First-principles data

According to optB88-vdW, Al2CoMo (space group P4/mmm) (remark: not the ground state; doubtful) has a density of states N(E) averaged over approximately EF ± 0.2 eV of 0.911 states/eV per atom and an average band velocity magnitude at EF of 2.612 10⁵ m/s.
According to r²SCAN, Ca3Cu2 (space group P-3m1) has a density of states N(E) averaged over approximately EF ± 0.2 eV of 0.894 states/eV per atom, a directionally averaged bare plasma frequency of 3.892 eV, an intraband plasma frequency ωp (E ∥ ab) of 3.667 eV, a ħω_p,c of 4.305 eV, a ρ × λ (directional average) of 14.53 10⁻¹⁶ Ω m² and a resistivity–mean free path product in the basal plane of 15.67 10⁻¹⁶ Ω m².
At the PET-OMAD-S (machine-learned potential) level, ReB2 (space group R-3m) (+0.8% biaxial strain in the (10-10) plane) shows a strain energy of 2.072 meV atom⁻¹ and a direction-averaged in-plane stress σip (positive for tension) of 4.832 GPa.
At the GGA-PBEsol level, Sr2Sn3O8 (space group C2/m) shows a bulk elastic modulus of 109 GPa.
According to AM05, wurtzite BeS (-1% biaxial strain in the (0001) plane) has a strain energy of 2.121 meV atom⁻¹ and a direction-averaged in-plane stress σip (positive for tension) of -2.375 GPa.
According to PET-OMat-S (machine-learned potential), vacancy-ordered double perovskite Cs2HfBr6 (space group Fm-3m) (on the lattice of Cs2HfCl6) (remark: without LO-TO splitting) has an ω_max(Γ) of 201 cm⁻¹.
According to r²SCAN, ordered Cs1.5Rb0.5CuAs0.5P0.5 (space group Pm) has an electron band mass of 0.42 m0.
At the r²SCAN level, NbZrSe4 (space group I-4m2) (-1.5% uniaxial strain along [001], other dimensions held) shows a strain energy of 1.023 meV atom⁻¹ and an applied uniaxial stress (σ > 0 for tension) of -1.021 GPa.
According to HSE, VMg3O4 (space group P2/c) has a lattice parameter a of 5.194 angstrom, a unit-cell edge length b of 5.984 angstrom, a unit-cell parameter c of 5.152 angstrom, a crystal density of 4.129 g/cm3, an average nearest-neighbor distance of 2.089 angstrom and an angle between the a and c axes of the conventional cell of 109.3 degrees.
At the SCAN level, Li2MgZnAs2 (space group P-4m2) shows an E_mix (ref. LiMgAs and LiZnAs, both F-43m) of 17.66 meV atom⁻¹.
At the HSE06+D3 level, AlAsSnSe (space group P3m1) (remark: without LO-TO splitting) shows an ω_max(Γ) of 374 cm⁻¹.
According to r²SCAN+D3(BJ)-ATM, SnGeS4 (space group Pc) has a hole effective mass (harmonic mean over directions) of 0.794 m0 and a highest Gamma-point phonon wavenumber of the calculated cell of 413.0 cm⁻¹.
According to r²SCAN+D3(BJ), CuSiO3 (space group Pmma) (remark: not the ground state; without LO-TO splitting) has an ω_max(Γ) of 1093 cm⁻¹.
At the GGA-PBEsol level, NaO (space group Cmce) shows a theoretical minimum direct band gap of 2.674 eV.
At the r²SCAN level, AlBN2 (space group P-4m2) (+2% biaxial strain in the (001) plane) shows a theoretical minimum direct band gap of 3.549 eV.
According to HSE, Rb3ClBr2 (space group Immm) has a lattice parameter a of 4.851 angstrom, a unit-cell edge length b of 6.884 angstrom, a unit-cell parameter c of 14.58 angstrom, a crystal density of 3.080 g/cm3, an average nearest-neighbor distance of 3.401 angstrom and a mean Rb–neighbor distance (6 nearest neighbors) of 3.437 angstrom.
At the GGA-PBEsol level, ordered Sr0.5Ca0.5Cu (space group Amm2) shows a theoretical energy gap of 0.00 eV.
According to WC, RbCsHCl (space group R3m) (+0.8% biaxial strain in the (0001) plane) has a strain energy of 0.096 meV atom⁻¹ and a direction-averaged in-plane stress σip (positive for tension) of 0.150 GPa.
According to r²SCAN, AgLaMgP2 (space group Cm) has a highest Gamma-point phonon wavenumber of the calculated cell of 309.2 cm⁻¹.
At the PET-OMat-S (machine-learned potential) level, Ni2LaMgSi2 (space group P-3m1) (remark: without LO-TO splitting) shows an ω_max(Γ) of 347 cm⁻¹.
At the DFT-LDA level, Li4NCl (space group R-3m) (+0.5% biaxial strain in the (0001) plane) shows a strain energy of 0.178 meV atom⁻¹ and a direction-averaged in-plane stress σip (positive for tension) of 0.632 GPa.
According to GGA-PBEsol, AlFrS2 (space group C2/c) has a theoretical energy gap of 3.15 eV.
At the r²SCAN-L level, Zn2AgSc (space group Fm-3m) (remark: doubtful: it includes the strain energy of another functional's geometry) shows a ΔEf of -0.25 eV per atom.
At the DFT-LDA level, Ag4PtPd4 (space group I4/mmm) (remark: doubtful: it includes the strain energy of another functional's geometry) shows an E_mix (ref. Pd5Ag4 and Pt5Ag4, both I4/mmm) of -7.918 meV atom⁻¹.